First-principles data

The point defect Ni(C) in 4H-SiC [P6₃mc, no. 186] (4H polytype, C k site, charge state +2, off-site Ni resembling an interstitial-vacancy pair, free-carrier scattering neglected, defect concentration 1×10²⁰ cm⁻³, directionally averaged) was studied in PBEsol (partly with r²SCAN force constants) + T-matrix and Boltzmann transport (remark: the same calculation in r2SCAN missed its lab check on dopants that give free carriers; from a small supercell, whose images affect the defect strongly), where its lattice thermal conductivity at 300 K with defect scattering from the mass difference only equals 221 W/mK.
The point defect O(Si) in Si (q = -1, S = 1/2, O displaced into an interstitial-vacancy-like configuration, without electron-phonon scattering) was studied in PBEsol (partly with r²SCAN force constants) + T-matrix and Boltzmann transport (remark: the same calculation in r2SCAN missed its lab check on dopants that give free carriers; leaves out scattering by the defect's spin or reorientation; rough, as it's largely extrapolated to long waves; from a small supercell, whose images affect the defect strongly; rough, as an atom is too loosely held to be harmonic; sensitive to a small gap between the defect's levels), where its kL (300 K, defect conc. 1e21 cm⁻³) equals 15.3 W/mK.
The point defect Zr(C) in diamond (C) (neutral defects at 1e20 cm⁻³) was studied in PBEsol (partly with r²SCAN force constants) + T-matrix and Boltzmann transport (remark: the same calculation in r2SCAN missed its lab check; from a small supercell, whose images affect the defect strongly), where its phonon thermal conductivity kph at 300 K for a Casimir length of 20 nm equals 59.5 W/mK, its phonon thermal conductivity kph at 300 K for a Casimir length of 100 nm equals 145 W/mK and its phonon thermal conductivity kph at 300 K for a Casimir length of 1000 nm equals 244 W/mK.
Within PBEsol (partly with r²SCAN force constants) + T-matrix and Boltzmann transport, the point defect H(N) in InN (direction-averaged, q = +2, n_def = 1e20 cm⁻³, carrier-phonon scattering not included) (remark: the same calculation in r2SCAN missed its lab check on dopants that give free carriers; the defect's scattering is probably a little low; the host's gap nearly or wholly closes in this functional; rough, as an atom is too loosely held to be harmonic) is found to have a κL (300 K, defect IFC perturbation only) of 37.6 W/mK.
Within HSE06 (partly with r²SCAN force constants) + T-matrix and Boltzmann transport, Y on In's site in zinc-blende InP [F-43m] (neutral, 1e20 defects/cm³) (remark: the same calculation in r2SCAN missed its lab check) is found to have a phonon thermal conductivity kph at 300 K for a Casimir length of 20 nm of 4.31 W/mK, a phonon thermal conductivity kph at 300 K for a Casimir length of 100 nm of 10.0 W/mK and a phonon thermal conductivity kph at 300 K for a Casimir length of 1000 nm of 19.4 W/mK.
Within PBEsol (partly with r²SCAN force constants) + T-matrix and Boltzmann transport, Ba on Mg's site in MgO [Fm-3m] (neutral) (remark: the same calculation in r2SCAN missed its lab check) is found to have a lattice thermal conductivity (LTC) with 1 × 10^17 defects/cm^3 at T = 300 K of 54.2 W/mK, a phonon heat conductivity for 1 × 10¹⁸ defects per cubic centimetre at 300 K of 53.7 W/mK, a phonon contribution to the thermal conductivity at 300 K with 1 × 10¹⁹ defects per cm³ of 49.8 W/mK, a lattice thermal conductivity at 300 K for a defect concentration of 1 × 10²⁰ cm⁻³ of 34.0 W/mK and a kL (300 K, defect conc. 1e21 cm⁻³) of 12.8 W/mK.
The point defect Bᵢ in beta-Si₃N₄ (direction-averaged, q = +1, n_def = 1e20 cm⁻³, carrier-phonon scattering not included) was studied in HSE06 (partly with r²SCAN force constants) + T-matrix and Boltzmann transport (remark: the same calculation in r2SCAN missed its lab check on dopants that give free carriers; the defect's scattering is probably a little low; this method makes the pure crystal's conductivity far too high), where its phonon thermal conductivity at 300 K including only the defect's force-constant perturbation and not its mass equals 108 W/mK.
Within HSE06 (partly with r²SCAN force constants) + T-matrix and Boltzmann transport, the point defect Al(Zr) in monoclinic ZrO₂ (direction-averaged, q = -1, n_def = 1e20 cm⁻³, carrier-phonon scattering not included) (remark: the same calculation in r2SCAN missed its lab check on dopants that give free carriers; the defect's scattering is probably a little low; the host's anharmonic force constants fit less well than usual) is found to have a phonon thermal conductivity kph at 300 K for a Casimir length of 20 nm of 4.59 W/mK, a phonon thermal conductivity kph at 300 K for a Casimir length of 100 nm of 6.65 W/mK and a phonon thermal conductivity kph at 300 K for a Casimir length of 1000 nm of 8.86 W/mK.
Within PBEsol (partly with r²SCAN force constants) + T-matrix and Boltzmann transport, Se on As's site in zinc-blende AlAs [F-43m] (charge +1, no free-carrier scattering, 1e20 defects/cm³) (remark: the same calculation in r2SCAN missed its lab check on dopants that give free carriers; the defect's scattering is probably a little low; the change in the bonds probably reaches beyond the atoms calculated) is found to have a κL (300 K, defect IFC perturbation only) of 64.6 W/mK.
Within r²SCAN + T-matrix and Boltzmann transport, the point defect P(Sb) in GaSb (neutral defects at 1e20 cm⁻³) (remark: this method missed its lab check) is found to have a phonon thermal conductivity kph at 300 K for a Casimir length of 20 nm of 3.83 W/mK, a phonon thermal conductivity kph at 300 K for a Casimir length of 100 nm of 8.18 W/mK and a phonon thermal conductivity kph at 300 K for a Casimir length of 1000 nm of 16.7 W/mK.
Ge on Ga's site in zinc-blende GaP [F-43m] (charge +1, no free-carrier scattering, 1e20 defects/cm³) was studied in HSE06 (partly with r²SCAN force constants) + T-matrix and Boltzmann transport (remark: the same calculation in r2SCAN missed its lab check on dopants that give free carriers), where its lattice thermal conductivity at 300 K with defect scattering from the mass difference only equals 114 W/mK.
P on Si's site in zinc-blende GeSi [F-43m] (ordered model, charge +1, no free-carrier scattering) was studied in HSE06 (partly with r²SCAN force constants) + T-matrix and Boltzmann transport (remark: the same calculation in r2SCAN missed its lab check on dopants that give free carriers; the real, disordered material conducts heat much less well), where its lattice thermal conductivity (LTC) with 1 × 10^17 defects/cm^3 at T = 300 K equals 133 W/mK, its phonon heat conductivity for 1 × 10¹⁸ defects per cubic centimetre at 300 K equals 133 W/mK, its phonon contribution to the thermal conductivity at 300 K with 1 × 10¹⁹ defects per cm³ equals 131 W/mK, its lattice thermal conductivity at 300 K for a defect concentration of 1 × 10²⁰ cm⁻³ equals 121 W/mK and its kL (300 K, defect conc. 1e21 cm⁻³) equals 79.8 W/mK.
Within HSE06 (partly with r²SCAN force constants) + T-matrix and Boltzmann transport, the point defect Si(As) in cubic BAs [F4̄3m, no. 216] (N_defect = 1e20 cm^-3, charge state -1, free-carrier scattering omitted) (remark: the same calculation in r2SCAN missed its lab check on dopants that give free carriers) is found to have a phonon thermal conductivity kph at 300 K for a Casimir length of 20 nm of 20.9 W/mK, a phonon thermal conductivity kph at 300 K for a Casimir length of 100 nm of 64.9 W/mK and a phonon thermal conductivity kph at 300 K for a Casimir length of 1000 nm of 165 W/mK.
The point defect Si(Hf) in monoclinic HfO₂ [P2₁/c, no. 14] (charge q = 0, with off-site relaxation of Si, n_def = 1×10²⁰ cm⁻³, avg. over directions) was studied in r²SCAN + T-matrix and Boltzmann transport (remark: this method missed its lab check; the host's anharmonic force constants fit less well than usual), where its phonon thermal conductivity kph at 300 K for a Casimir length of 20 nm equals 4.37 W/mK, its phonon thermal conductivity kph at 300 K for a Casimir length of 100 nm equals 6.30 W/mK and its phonon thermal conductivity kph at 300 K for a Casimir length of 1000 nm equals 8.57 W/mK.
The point defect Cl(N) in zincblende BN (charge state +1, 1 unpaired electron, free-carrier scattering neglected, defect concentration 1 × 10²⁰ cm⁻³) was studied in HSE06 (partly with r²SCAN force constants) + T-matrix and Boltzmann transport (remark: the same calculation in r2SCAN missed its lab check on dopants that give free carriers; leaves out scattering by the defect's spin or reorientation), where its lattice thermal conductivity at 300 K with defect scattering from the mass difference only equals 539 W/mK.
C on N's site in wurtzite AlN [P63mc] (neutral, 1 unpaired electron, 1e20 defects/cm³, averaged over directions) was studied in PBEsol (partly with r²SCAN force constants) + T-matrix and Boltzmann transport (remark: the same calculation in r2SCAN missed its lab check; leaves out scattering by the defect's spin or reorientation; from a small supercell, whose images affect the defect strongly; rough, as a distortion around the defect is nearly unstable; the force constants are rough; sensitive to a small gap between the defect's levels), where its phonon thermal conductivity kph at 300 K for a Casimir length of 20 nm equals 29.0 W/mK, its phonon thermal conductivity kph at 300 K for a Casimir length of 100 nm equals 60.5 W/mK and its phonon thermal conductivity kph at 300 K for a Casimir length of 1000 nm equals 87.4 W/mK.
The point defect Cl(O) in beta-Ga₂O₃ [C2/m, no. 12] (O_3c site (2 oct. Ga nearest neighbors), charge +1 e, w/o free-carrier scattering, directional avg.) was studied in HSE06 (partly with r²SCAN force constants) + T-matrix and Boltzmann transport (remark: the same calculation in r2SCAN missed its lab check on dopants that give free carriers; the defect's scattering is probably a little low), where its lattice thermal conductivity (LTC) with 1 × 10^17 defects/cm^3 at T = 300 K equals 16.2 W/mK, its phonon heat conductivity for 1 × 10¹⁸ defects per cubic centimetre at 300 K equals 16.2 W/mK, its phonon contribution to the thermal conductivity at 300 K with 1 × 10¹⁹ defects per cm³ equals 16.1 W/mK, its lattice thermal conductivity at 300 K for a defect concentration of 1 × 10²⁰ cm⁻³ equals 14.7 W/mK and its kL (300 K, defect conc. 1e21 cm⁻³) equals 9.99 W/mK.
The point defect In(Ge) in Ge (N_defect = 1e20 cm^-3, charge state -1, free-carrier scattering omitted) was studied in PBEsol (partly with r²SCAN force constants) + T-matrix and Boltzmann transport (remark: the same calculation in r2SCAN missed its lab check on dopants that give free carriers; the host's gap nearly or wholly closes in this functional), where its phonon thermal conductivity kph at 300 K for a Casimir length of 20 nm equals 6.09 W/mK, its phonon thermal conductivity kph at 300 K for a Casimir length of 100 nm equals 11.6 W/mK and its phonon thermal conductivity kph at 300 K for a Casimir length of 1000 nm equals 20.2 W/mK.
The point defect Mg(Ga) in GaInZnO₄ [R3m, no. 160] (ordered cell, q = -1, no phonon-electron scattering, isotropic average) was studied in r²SCAN + T-matrix and Boltzmann transport (remark: this method missed its lab check on dopants that give free carriers; the defect's scattering is probably a little low; the real, disordered material conducts heat much less well), where its lattice thermal conductivity (LTC) with 1 × 10^17 defects/cm^3 at T = 300 K equals 24.8 W/mK, its phonon heat conductivity for 1 × 10¹⁸ defects per cubic centimetre at 300 K equals 24.8 W/mK, its phonon contribution to the thermal conductivity at 300 K with 1 × 10¹⁹ defects per cm³ equals 24.7 W/mK, its lattice thermal conductivity at 300 K for a defect concentration of 1 × 10²⁰ cm⁻³ equals 23.8 W/mK and its kL (300 K, defect conc. 1e21 cm⁻³) equals 19.0 W/mK.
Within r²SCAN + T-matrix and Boltzmann transport, the point defect Mn(Al) in alpha-Al₂O₃ (1 × 10^20 defects per cm^3, each with charge +1 and 3 unpaired electrons, no scattering by free carriers, mean over crystal directions) (remark: this method missed its lab check on dopants that give free carriers; leaves out scattering by the defect's spin or reorientation) is found to have a lattice thermal conductivity at 300 K with defect scattering from the mass difference only of 36.6 W/mK.
The point defect C(Be) in wurtzite BeO (direction-averaged, q = +2, n_def = 1e20 cm⁻³, carrier-phonon scattering not included) was studied in HSE06 (partly with r²SCAN force constants) + T-matrix and Boltzmann transport (remark: the same calculation in r2SCAN missed its lab check on dopants that give free carriers; the defect's scattering is probably a little low), where its κL (300 K, defect IFC perturbation only) equals 191 W/mK.
Within HSE06 (partly with r²SCAN force constants) + T-matrix and Boltzmann transport, the point defect Y(Ga) in GaAs (electrically neutral) (remark: the same calculation in r2SCAN missed its lab check; from a small supercell, whose images affect the defect strongly) is found to have a lattice thermal conductivity (LTC) with 1 × 10^17 defects/cm^3 at T = 300 K of 46.0 W/mK, a phonon heat conductivity for 1 × 10¹⁸ defects per cubic centimetre at 300 K of 44.5 W/mK, a phonon contribution to the thermal conductivity at 300 K with 1 × 10¹⁹ defects per cm³ of 37.5 W/mK, a lattice thermal conductivity at 300 K for a defect concentration of 1 × 10²⁰ cm⁻³ of 22.9 W/mK and a kL (300 K, defect conc. 1e21 cm⁻³) of 9.61 W/mK.
Within r²SCAN + T-matrix and Boltzmann transport, the point defect As(Ga) in GaN (direction-averaged, q = +2, n_def = 1e20 cm⁻³, carrier-phonon scattering not included) (remark: this method missed its lab check on dopants that give free carriers) is found to have a lattice thermal conductivity at 300 K with defect scattering from the mass difference only of 238 W/mK.